Task: estimate the LAK on r²SCAN geometries result for InGaZnO$_{4}$:Sr (R3m) at a doping concentration of 7.7×10²⁰ cm⁻³ (6.25% of Zn replaced) (ordered uncharged dopants of point symmetry m, crystal with separate gallium and zinc layers, r2SCAN-optimized lattice of the undoped material, spin-orbit effects ignored) (remark: not checked against measurements).
Answer: conduction band velocity renormalization v/v$_{undoped}$ at the nominal Fermi level for one electron per dopant (corrected for Brillouin-zone folding) 0.99, conduction-band unfolding weight at the nominal Fermi energy for one electron per impurity 98 %, contribution of strontium orbitals to the conduction band at the hypothetical Fermi surface for one electron per dopant 0.2 % and pre-doping CB weight on the replaced atom at E$_{F}$ for 1 e⁻ per dopant 0.5 %

Task: estimate the TASK on r²SCAN geometries result for GaAlAs2 (P-4m2) with Zn on 3.12% of the Al sites (3.4×10²⁰ cm⁻³) (ordered alloy, periodic array of neutral dopants, at the undoped r2SCAN lattice, no spin-orbit coupling) (remark: not checked against measurements).
Answer: band velocity at the Fermi surface normalized to the undoped band's (corrected for the dopant array's band folding) 0.96, retained spectral weight (unfolded band, Fermi surface) 88 %, relative Zn weight in the band's Fermi-surface states 2.5 % and Fermi-surface band character from the original atom on the dopant site, before substitution 0.2 %

Q: What does HSE06 on r²SCAN geometries give for AlP (space group F-43m) doped with 3.8×10²⁰ cm⁻³ Si occupying 1.56% of the Al sublattice (periodic neutral impurities, r2SCAN lattice of the undoped host, spin-orbit coupling neglected) (remark: not checked against measurements)?
A: The band velocity at the Fermi surface normalized to the undoped band's (corrected for the dopant array's band folding) is 0.98, the retained spectral weight (unfolded band, Fermi surface) is 96 %, the relative Si weight in the band's Fermi-surface states is 3.4 % and the Fermi-surface band character from the original atom on the dopant site, before substitution is 0.8 %.

Task: estimate the r2SCAN result for anatase TiO2 (I41/amd) with Sb on 3.12% of the Ti sites (9.1×10²⁰ cm⁻³) (periodic array of neutral dopants, at the undoped r2SCAN lattice, no spin-orbit coupling) (remark: not checked against measurements).
Answer: band velocity at the Fermi surface normalized to the undoped band's (corrected for the dopant array's band folding) 0.96, retained spectral weight (unfolded band, Fermi surface) 94 %, relative Sb weight in the band's Fermi-surface states 0.1 % and Fermi-surface band character from the original atom on the dopant site, before substitution 3.0 %

Q: What does HSE06 on r²SCAN geometries give for diamond (Fd-3m) with Si on 0.781% of the C sites (1.4×10²¹ cm⁻³) (periodic array of neutral dopants, at the undoped r2SCAN lattice, no spin-orbit coupling) (remark: not checked against measurements)?
A: The conduction band velocity renormalization v/v$_{undoped}$ at the nominal Fermi level for one electron per dopant (corrected for Brillouin-zone folding) is 0.99, the conduction-band unfolding weight at the nominal Fermi energy for one electron per impurity is 81 %, the contribution of silicon orbitals to the conduction band at the hypothetical Fermi surface for one electron per dopant is 2.8 % and the pre-doping CB weight on the replaced atom at E$_{F}$ for 1 e⁻ per dopant is 0.8 %.

Q: What does LAK on r²SCAN geometries give for anatase TiO$_{2}$ (I41/amd) doped with Zr on 3.12% of the Ti sites (9.1×10²⁰ cm⁻³) (periodic neutral impurities, r2SCAN lattice of the undoped host, spin-orbit coupling neglected) (remark: not checked against measurements)?
A: The conduction band velocity renormalization v/v$_{undoped}$ at the nominal Fermi level for one electron per dopant (corrected for Brillouin-zone folding) is 1, the conduction-band unfolding weight at the nominal Fermi energy for one electron per impurity is 96 %, the contribution of zirconium orbitals to the conduction band at the hypothetical Fermi surface for one electron per dopant is 0.5 % and the pre-doping CB weight on the replaced atom at E$_{F}$ for 1 e⁻ per dopant is 3.0 %.

Task: estimate the r2SCAN result for P-doped ZnSe (F-43m, 6.25% of Se sites substituted, 1.4×10²¹ cm⁻³) (periodic neutral impurities, r2SCAN lattice of the undoped host, spin-orbit coupling neglected) (remark: not checked against measurements).
Answer: band velocity at the Fermi surface normalized to the undoped band's (corrected for the dopant array's band folding) 1.02, retained spectral weight (unfolded band, Fermi surface) 71 %, relative P weight in the band's Fermi-surface states 15 % and Fermi-surface band character from the original atom on the dopant site, before substitution 4.8 %

Q: What does TASK on r²SCAN geometries give for cubic SrTiO3 (Pm-3m) with H on 2.08% of the O sites (1.0×10²¹ cm⁻³) (periodic array of neutral dopants, at the undoped r2SCAN lattice, no spin-orbit coupling) (remark: not checked against measurements)?
A: The band velocity at the Fermi surface normalized to the undoped band's (corrected for the dopant array's band folding) is 0.95, the retained spectral weight (unfolded band, Fermi surface) is 98 %, the relative H weight in the band's Fermi-surface states is 0.0 % and the Fermi-surface band character from the original atom on the dopant site, before substitution is 0.0 %.

Task: estimate the TASK on r²SCAN geometries result for Hf-doped α-Ga$_{2}$O$_{3}$ (R-3c) with 3.12% of the Ga sites substituted (1.3×10²¹ cm⁻³) (periodic neutral impurities, r2SCAN lattice of the undoped host, spin-orbit coupling neglected) (remark: not checked against measurements).
Answer: band velocity at the Fermi surface normalized to the undoped band's (corrected for the dopant array's band folding) 0.98, retained spectral weight (unfolded band, Fermi surface) 97 %, relative Hf weight in the band's Fermi-surface states 1.1 % and Fermi-surface band character from the original atom on the dopant site, before substitution 1.7 %

Task: estimate the TASK on r²SCAN+rVV10 geometries result for Mo-site-doped 2H-MoS$_{2}$ (P63/mmc) with an atomic ratio W/(Mo + W) of 4.17% (7.7×10²⁰ cm⁻³) (layered bulk crystal, periodic neutral dopants, pristine r2SCAN+rVV10 cell, no SOC) (remark: not checked against measurements).
Answer: conduction band velocity renormalization v/v$_{undoped}$ at the nominal Fermi level for one electron per dopant (corrected for Brillouin-zone folding) 1.02, conduction-band unfolding weight at the nominal Fermi energy for one electron per impurity 92 %, contribution of tungsten orbitals to the conduction band at the hypothetical Fermi surface for one electron per dopant 3.2 % and pre-doping CB weight on the replaced atom at E$_{F}$ for 1 e⁻ per dopant 2.9 %

Q: What does TASK on r²SCAN geometries give for substitutionally Cl-doped MgZnO$_{2}$ (Pmc21, 6.25% of O sites, 2.6×10²¹ cm⁻³) (ordered alloy, periodic array of neutral dopants, site beside 2 Mg and 2 Zn, at the undoped r2SCAN lattice, site symmetry m, no spin-orbit coupling) (remark: not checked against measurements; another form is close in energy, and other methods may prefer it)?
A: The band velocity at the Fermi surface normalized to the undoped band's (corrected for the dopant array's band folding) is 1, the retained spectral weight (unfolded band, Fermi surface) is 94 %, the relative Cl weight in the band's Fermi-surface states is 2.8 % and the Fermi-surface band character from the original atom on the dopant site, before substitution is 3.5 %.

Q: What does r2SCAN give for heavily Pb-doped Si$_{3}$Ge (P-4m2) with 2.08% substitution on the Si sublattice (7.5×10²⁰ cm⁻³) (ordered alloy host, neutral dopants in a periodic supercell, site with 2 Si and 2 Ge neighbors, lattice fixed at undoped r2SCAN values, C$_{2v}$ site, without spin-orbit coupling) (remark: not checked against measurements; another form is close in energy, and other methods may prefer it)?
A: The conduction band velocity renormalization v/v$_{undoped}$ at the nominal Fermi level for one electron per dopant (corrected for Brillouin-zone folding) is 1, the conduction-band unfolding weight at the nominal Fermi energy for one electron per impurity is 97 %, the contribution of lead orbitals to the conduction band at the hypothetical Fermi surface for one electron per dopant is 2.4 % and the pre-doping CB weight on the replaced atom at E$_{F}$ for 1 e⁻ per dopant is 1.5 %.